r2SCAN+rVV10 predicts that the (001) face of triclinic Ag4Cu5 (No. 2) (17.5-Å-thick slab) has a surface energy of 1.46 J/m². HSE06 hybrid DFT predicts that In5Ga3N8 (Pm) has a calculated width of the largest electronic gap close to EF of 1.276 eV and a calculated E_gap (HOMO-LUMO) of 1.276 eV. PBEsol+SOC predicts that monoclinic Ba3IrO6 (No. 12) has a highest spin magnetic moment among all atomic sites of 1.173 μ_B and a maximum absolute local orbital moment of 0.110 μ_B. TPSS predicts that a neutral Al monovacancy (site 2 of 2) in monoclinic CaMg2Al2N4 (No. 8) (supercell of 27 atoms) has a calculated width of the largest electronic gap close to EF of 1.649 eV and a calculated E_gap (HOMO-LUMO) of 0.030 eV. EV93 predicts that the (001) surface of MnAu2Ag6 (C2/m) (6.0 Å film) has a net spin moment of 0.46 μB/atom. DFT (PBEsol) predicts that the (11-20) face of rhombohedral Hf2ZnN (No. 166) (8.0-Å-thick slab) has a density of states N(E) averaged over approximately EF ± 0.2 eV of 0.588 states/eV per atom. HSE06 hybrid DFT gives Mg8Hf3ZrPb4 (I4/mmm) a calculated band gap of 0.00 eV. r2SCAN meta-GGA predicts that Nb incorporated on the In sublattice in delafossite copper indium oxide (25% Nb substitution) (remark: doubtful: the moment doesn't fit the electron count, so bands are partly filled on this k-mesh) has a net μ_spin per cell of 1.664 μ_B and a highest spin magnetic moment among all atomic sites of 1.176 μ_B. HSE06 hybrid DFT gives the (001) surface of Co4GaSe8 (F-43m) (5.0 Å film) a work function φ of 5.59 eV. DFT (PBEsol) gives the (010) face of orthorhombic HfZr3N2 (No. 38) (15.2-Å-thick slab) a density of states N(E) averaged over approximately EF ± 0.2 eV of 0.653 states/eV per atom. PET-OMat-S (machine-learned potential) predicts that a neutral Ru vacancy in VRuCoGa (P4mm) (32-atom cell, from the pure elements) has an E_form of 1.74 eV. r2SCAN meta-GGA predicts that Fe incorporated on the Si sublattice in cubic trinickel silicide (Ni3Si) (No. 221) (on 1 of 8 sublattice sites) has a lattice constant a of 3.471 angstrom, a ⟨dNN⟩ (dopant site, 12-fold coordination) of 2.474 angstrom and a per-atom volume change ΔV/V0 of 0.610 %. r2SCAN-L gives a neutral Ni-on-Al antisite in cubic MgNi2Al (No. 225) (32-atom supercell, referenced to the pure elements) (remark: doubtful: it includes the strain energy of another functional's geometry) an E_form of 1.58 eV. r2SCAN meta-GGA predicts that monoclinic K2Rh2Se3S (No. 8) has a ΘD (elastic) of 302.9 K. DFT (PBEsol) gives the (010) surface of Tl2Cu2ZrS4 (C2/m) (7.4 Å film) a calculated band gap of 1.31 eV. HSE06 hybrid DFT gives the (11-20) face of trigonal Ac2S2Te (No. 164) (7.3-Å-thick slab) a calculated band gap of 2.25 eV. DFT (PBEsol) gives monoclinic Mg3Zn5O8 (No. 6) a calculated band gap of 1.23 eV. r2SCAN meta-GGA gives the (11-20) face of rhombohedral IrCo4Ni2 (No. 160) (3.8-Å-thick slab) a work function φ of 4.34 eV. DFT (PBEsol) predicts that monoclinic Nb6CS7 (No. 6) (far configuration) has a density of states N(E) averaged over approximately EF ± 0.4 eV of 0.433 states/eV per atom. r2SCAN meta-GGA gives Mo substituting for Cr in VCr2Mn3 (P4/mmm) (1 in 8) a substitutional energy of 0.08 eV. HSE06 hybrid DFT predicts that monoclinic Al3BNP3 (No. 8) has a mean atomic volume of 15.5 A^3/atom. DFT (PBEsol) predicts that PtPd3Ag2 (P21/m) has a lowest zone-center optical phonon frequency (negative if imaginary) of 59.05 1/cm. SOGGA gives a sheet of Hf2Ti2SnS10 (C2/m) (2 layers) a calculated band gap of 0.56 eV. r2SCAN+rVV10 predicts that Cs3AgF4 (Immm) has an electron effective mass of 0.65 m_0.